{"formula": "c-Si", "case": "substitutional Pt, charge +1, spin 1/2, about C3v symmetry, nucleus: Si with 4 Si at 2.35 to 2.37 Å, 7.79 Å from the atom with the most spin, mean of 3 alike", "xc": "r²SCAN on HSE06 geometries", "remark": "the isotropic part lacks core polarization", "Fermi-contact hyperfine coupling a for silicon-29 [MHz]": -11.7, "b(²⁹Si) (A∥ = a + 2b) [MHz]": -2.08}
{"formula": "amorphous InGaZnO4 (a-InGaZnO4)", "case": "Ga atom (with a share of the trapped electrons; neighbours O at 1.85, 1.88 and 1.90 Å; nearest metal In at 2.64 Å; 1.59 Å from the defect) at an O vacancy (charge 0; the missing O was bonded to 1 In, 1 Ga and 1 Zn; nearest metals In at 1.4 Å, Ga at 1.6 Å, Zn at 2.3 Å, Zn at 2.8 Å and Zn at 3.0 Å)", "xc": "r²SCAN ΔSCF", "remark": "not checked against measurements; a learned potential made the glass", "Ga 2p core-level shift (CLS) from the mean Ga binding energy in the pristine film [eV]": -0.33}
{"formula": "amorphous SiO2 with 4.1 OH/nm²", "case": "reaction O-[C3H9Si]* + Hf(NEtMe)4 → O-Hf(NEtMe)3* + [C3H9Si]NEtMe (Hf(NEtMe)4 = tetrakis(ethylmethylamido)hafnium) at a full inhibitor layer of (dimethylamino)trimethylsilane (bound by SiMe3(NMe2) + H* → SiC3H9* + C2H7N; 2.8 per nm²), less one molecule per cell,, 1.45 nm² cell, gas at 10 Pa", "xc": "transition-state theory on optB88-vdW//r²SCAN+rVV10", "remark": "not checked against measurements; one patch of a glass that a learned potential made; other bonds change too; the slab has a lower form; with estimated vibrations", "lg(r_net / s⁻¹) per site, competing pathways excluded, T = 150 °C": -24.0, "lg(r_net / s⁻¹) per site, competing pathways excluded, T = 250 °C": -21.0, "lg(r_net / s⁻¹) per site, competing pathways excluded, T = 350 °C": -18.9}
{"formula": "Mo(110) whose terrace holds 3.6 Cl atoms per nm²", "case": "etch step *MoCl + *Cl → MoCl2(g) (the Mo is an adatom, and takes Cl from the terrace), 1.12 nm² cell", "xc": "RPBE//r²SCAN+rVV10", "remark": "not checked against measurements; a lower path may exist; the open-shell product is less sure", "overall activation barrier including product desorption (maximum energy increase from any state to a subsequent one) [eV]": 4.22}
{"formula": "ordered Hf0.5Zr0.5O2", "sg": "Pc", "case": "diffusion of interstitial W, an ordered alloy, path: the lowest for long-range travel along one line, charge +2", "xc": "r2SCAN", "remark": "a rival form or path lies close; a doubtful electronic state; not checked against measurements", "migration barrier at a hydrostatic volumetric strain of -1.5% [eV]": 2.932, "migration barrier at a hydrostatic volumetric strain of +1.5% [eV]": 3.077, "hopping barrier for (001) biaxial strain of -2% [eV]": 2.553, "hopping barrier for (001) biaxial strain of +2% [eV]": 3.364, "hopping barrier at ε = -1% under uniaxial stress σ ∥ [100] [eV]": 3.008, "hopping barrier at ε = +1% under uniaxial stress σ ∥ [100] [eV]": 3.021}
{"formula": "reaction W((CH3)3CN)2(N(CH3)2)* → W((CH3)3CN)(N(CH3)2)* + (CH3)3CN* on Si-terminated tetragonal WSi2(112)", "xc": "RPBE//rev-vdW-DF2", "remark": "this method puts whole depositions too far uphill", "reaction energy for separately adsorbed reactants and products [eV]": -0.72}
{"formula": "monoclinic HfO2", "sg": "P21/c", "case": "Re at the Hf position, net spin 0 μB at charge +3 and 1 μB at charge +2", "xc": "HISS + one-dimensional multiphonon theory with HSE06 coupling", "remark": "the host also self-traps holes; the repulsion is overstated; such values missed their lab check badly, and real capture can be far faster", "hole capture cross-section σp at 300 K via direct multiphonon emission, defect charge q = +2 before capture [cm²]": 1.2e-23}
{"formula": "NiSi", "sg": "Pnma", "case": "MnP-type structure, axes b < a < c, in biaxial tension in (100), equal strains in the plane, free along its normal", "xc": "r2SCAN", "remark": "not well converged with the k-mesh, so an early peak may not be real", "average in-plane true stress at 0.8% biaxial strain [GPa]": 2.28, "average in-plane true stress at 2% biaxial strain [GPa]": 5.09, "average in-plane true stress at 4% biaxial strain [GPa]": 9.43, "average in-plane true stress at 5% biaxial strain [GPa]": 11.5, "average in-plane true stress at 6% biaxial strain [GPa]": 12.4, "average in-plane true stress at 6.7% biaxial strain [GPa]": 12.9}